Computed values

trigonal Ag1 Co1 F6 Sc1 (No. 163) by r²SCAN+U shifted to the HSE06 gap => refractive index extrapolated to infinite wavelength 1.53, ε_∞ 2.35, n at 589 nm 1.55, long-wavelength Δn 0.031, birefringence Δn at 589 nm 0.031, Abbe value 60
rhombohedral Br4 In1 La1 (No. 166) by r²SCAN+rVV10 shifted to the HSE06 gap => refractive index extrapolated to infinite wavelength 2.06, ε_∞ 4.26, n at 589 nm 2.15, long-wavelength Δn 0.078, birefringence Δn at 589 nm 0.104, Abbe value 16
monoclinic I6 Pa1 Sc1 (No. 12) by r²SCAN+rVV10 shifted to the HSE06 gap => refractive index extrapolated to infinite wavelength 2.66, ε_∞ 7.05, n at 589 nm 2.02, long-wavelength Δn 1.219, birefringence Δn at 589 nm 1.309, direct absorption edge (α = 1 μm⁻¹) 1.09 eV
tetragonal Cl3 F2 Rb3 Tl2 (No. 139) by r²SCAN+rVV10 shifted to the HSE06 gap => refractive index extrapolated to infinite wavelength 1.63, ε_∞ 2.64, n at 589 nm 1.66, long-wavelength Δn 0.005, birefringence Δn at 589 nm 0.005, Abbe value 29
Rb3ClF2 (Immm) by r²SCAN+rVV10 shifted to the HSE06 gap => refractive index extrapolated to infinite wavelength 1.48, ε_∞ 2.20, n at 589 nm 1.49, long-wavelength Δn 0.005, birefringence Δn at 589 nm 0.005, Abbe value 64
triclinic lithium ditungstate (No. 2) by r²SCAN shifted to the HSE06 gap => refractive index extrapolated to infinite wavelength 1.98, ε_∞ 3.93, n at 589 nm 2.03, long-wavelength Δn 0.107, birefringence Δn at 589 nm 0.115, Abbe value 30
orthorhombic Br3 Cl1 Hg1 Rb2 (No. 71) by r²SCAN+rVV10 shifted to the HSE06 gap => refractive index extrapolated to infinite wavelength 1.86, ε_∞ 3.46, n at 589 nm 1.95, long-wavelength Δn 0.064, birefringence Δn at 589 nm 0.087, direct absorption edge (α = 1 μm⁻¹) 3.09 eV
SrTa2O6 (P4/mmm) by r²SCAN shifted to the HSE06 gap => refractive index extrapolated to infinite wavelength 2.07, ε_∞ 4.28, n at 589 nm 2.12, long-wavelength Δn 0.005, birefringence Δn at 589 nm 0.007, Abbe value 26
TaAu3Po4 (P-43m) by r²SCAN shifted to the HSE06 gap + SOC => refractive index extrapolated to infinite wavelength 3.53, ε_∞ 12.4, n at 589 nm 4.14, direct absorption edge (α = 1 μm⁻¹) 1.20 eV, calculated absorption onset relative to the band gap 0.42 eV, direct absorption edge (α = 10 μm⁻¹) 1.55 eV
orthorhombic indium sesquioxide (No. 60) by r²SCAN shifted to the HSE06 gap => refractive index extrapolated to infinite wavelength 2.06, ε_∞ 4.24, n at 589 nm 2.14, long-wavelength Δn 0.015, birefringence Δn at 589 nm 0.014, direct absorption edge (α = 1 μm⁻¹) 2.97 eV [lab value: In2O3 (Ia-3): refractive index = 1.95 (at 1250 nm), electronic permittivity = 4.5]
cubic Cu5 Mg1 O8 (No. 216) by r²SCAN shifted to the HSE06 gap => refractive index extrapolated to infinite wavelength 2.82, ε_∞ 7.95, n at 589 nm 3.31, direct absorption edge (α = 1 μm⁻¹) 2.39 eV, calculated absorption onset relative to the band gap 0.23 eV, direct absorption edge (α = 10 μm⁻¹) 2.57 eV
orthorhombic Ag1 Sc1 Se2 (No. 19) by r²SCAN shifted to the HSE06 gap => refractive index extrapolated to infinite wavelength 2.95, ε_∞ 8.70, n at 589 nm 3.51, long-wavelength Δn 0.103, birefringence Δn at 589 nm 0.164, direct absorption edge (α = 1 μm⁻¹) 2.17 eV
RbCaBr2Cl (P4/mbm) by r²SCAN+rVV10 shifted to the HSE06 gap => refractive index extrapolated to infinite wavelength 1.68, ε_∞ 2.84, n at 589 nm 1.71, long-wavelength Δn 0.011, birefringence Δn at 589 nm 0.013, Abbe value 38
tetragonal As2 Fe1 O8 Sc1 (No. 119) by r²SCAN+U shifted to the HSE06 gap => refractive index extrapolated to infinite wavelength 1.99, ε_∞ 3.97, n at 589 nm 2.05, long-wavelength Δn 0.127, birefringence Δn at 589 nm 0.136, Abbe value 22
monoclinic vanadia (No. 12) by r²SCAN shifted to the HSE06 gap => refractive index extrapolated to infinite wavelength 2.23, ε_∞ 4.95, n at 589 nm 2.33, long-wavelength Δn 0.154, birefringence Δn at 589 nm 0.159, Abbe value 15 [lab value: V2O5 (Pmmn): refractive index = 2.42, electronic permittivity = 4]
tetragonal Al1 Cr1 O6 Ta1 (No. 102) by r²SCAN+U shifted to the HSE06 gap => refractive index extrapolated to infinite wavelength 2.42, ε_∞ 5.86, n at 589 nm 2.81, long-wavelength Δn 0.003, birefringence Δn at 589 nm 0.249, direct absorption edge (α = 1 μm⁻¹) 1.72 eV
orthorhombic C18H10FeN6Ni (No. 58) by r²SCAN+rVV10 shifted to the HSE06 gap => refractive index extrapolated to infinite wavelength 1.91, ε_∞ 3.65, n at 589 nm 1.99, long-wavelength Δn 0.283, birefringence Δn at 589 nm 0.313, Abbe value 14
gamagarite (Ba2FeV2O8(OH)) by r²SCAN+U shifted to the HSE06 gap => refractive index extrapolated to infinite wavelength 1.99, ε_∞ 3.97, n at 589 nm 2.05, long-wavelength Δn 0.083, birefringence Δn at 589 nm 0.092, Abbe value 25
orthorhombic N14 P8 Sr1 (No. 63) by r²SCAN shifted to the HSE06 gap => refractive index extrapolated to infinite wavelength 1.95, ε_∞ 3.80, n at 589 nm 1.98, long-wavelength Δn 0.027, birefringence Δn at 589 nm 0.029, Abbe value 48
MnUF6·3H2O (C2/c) by r²SCAN+U shifted to the HSE06 gap => refractive index extrapolated to infinite wavelength 1.54, ε_∞ 2.36, n at 589 nm 1.55, long-wavelength Δn 0.038, birefringence Δn at 589 nm 0.042, Abbe value 51
trigonal Ca1 Cl6 Cs1 Y1 (No. 149) by r²SCAN+rVV10 shifted to the HSE06 gap => refractive index extrapolated to infinite wavelength 1.60, ε_∞ 2.56, n at 589 nm 1.62, long-wavelength Δn 0.004, birefringence Δn at 589 nm 0.004, Abbe value 44
orthorhombic Cu3 Te3 Y1 (No. 58) by r²SCAN shifted to the HSE06 gap => refractive index extrapolated to infinite wavelength 3.30, ε_∞ 10.9, n at 589 nm 3.94, long-wavelength Δn 0.190, birefringence Δn at 589 nm 0.126, direct absorption edge (α = 1 μm⁻¹) 1.34 eV
trigonal Cl6 K1 Pu1 V1 (No. 163) by r²SCAN+U+rVV10 shifted to the HSE06 gap => refractive index extrapolated to infinite wavelength 1.71, ε_∞ 2.93, n at 589 nm 1.75, long-wavelength Δn 0.067, birefringence Δn at 589 nm 0.100, Abbe value 14
Ba2IClF2 (P4mm) by r²SCAN shifted to the HSE06 gap + SOC => refractive index extrapolated to infinite wavelength 1.79, ε_∞ 3.19, n at 589 nm 1.82, long-wavelength Δn 0.021, birefringence Δn at 589 nm 0.023, Abbe value 38
PbMnCl4 (I41/amd) by r²SCAN+U+rVV10 shifted to the HSE06 gap => refractive index extrapolated to infinite wavelength 1.88, ε_∞ 3.53, n at 589 nm 1.93, long-wavelength Δn 0.018, birefringence Δn at 589 nm 0.016, Abbe value 23
triclinic Cu1 F1 Nb1 O3 (No. 2) by r²SCAN shifted to the HSE06 gap => refractive index extrapolated to infinite wavelength 1.97, ε_∞ 3.88, n at 589 nm 2.01, long-wavelength Δn 0.247, birefringence Δn at 589 nm 0.270, Abbe value 31
SrCaGaGeN (P21/m) by r²SCAN shifted to the HSE06 gap => refractive index extrapolated to infinite wavelength 3.30, ε_∞ 10.9, n at 589 nm 3.30, long-wavelength Δn 0.794, birefringence Δn at 589 nm 0.877, direct absorption edge (α = 1 μm⁻¹) 1.49 eV
tetragonal Br1 Cl6 Cu1 Fr2 (No. 139) by r²SCAN+rVV10 shifted to the HSE06 gap => refractive index extrapolated to infinite wavelength 2.50, ε_∞ 6.23, long-wavelength Δn 0.426, birefringence Δn at 589 nm 1.508, direct absorption edge (α = 1 μm⁻¹) 1.43 eV, calculated absorption onset relative to the band gap 0.01 eV
orthorhombic Cs1 La1 Mg1 Se3 (No. 63) by r²SCAN+rVV10 shifted to the HSE06 gap => refractive index extrapolated to infinite wavelength 2.17, ε_∞ 4.69, n at 589 nm 2.28, long-wavelength Δn 0.104, birefringence Δn at 589 nm 0.131, Abbe value 13
triclinic C7H7KO6S (No. 2) by r²SCAN+rVV10 shifted to the HSE06 gap => refractive index extrapolated to infinite wavelength 1.71, ε_∞ 2.93, n at 589 nm 1.75, long-wavelength Δn 0.302, birefringence Δn at 589 nm 0.353, Abbe value 23
NaAg(BF4)2 (R-3) by r²SCAN shifted to the HSE06 gap => refractive index extrapolated to infinite wavelength 1.41, ε_∞ 1.99, n at 589 nm 1.42, long-wavelength Δn 0.002, birefringence Δn at 589 nm 0.002, Abbe value 120
trigonal Bi1 Se1 Sn1 (No. 156) by r²SCAN+rVV10 shifted to the HSE06 gap => refractive index extrapolated to infinite wavelength 5.98, ε_∞ 35.8, n at 589 nm 5.29, long-wavelength Δn 0.371, birefringence Δn at 589 nm 0.248, direct absorption edge (α = 1 μm⁻¹) 0.42 eV